Computed values

## Sc4Pd2AuAg (space group No. 166), neutral Sc on the Ag site, 32 atoms per supercell
r²SCAN results
average outward breathing displacement of the defect's nearest neighbours: 0.085 angstrom
greatest distance moved by any host atom: 0.190 angstrom